First-principles data

At the r²SCAN level, a single SiTe sheet adopting the SnS crystal structure (in a form with the polar displacement along the diagonal, on its own relaxed lattice) (remark: not checked against measurements; the gap closes away from the polar form, so it's sensitive to the k-mesh; the gap closes, so it's sensitive to the k-mesh) shows a ΔE vs. the polar structure of 44.08 meV per 4-atom cell.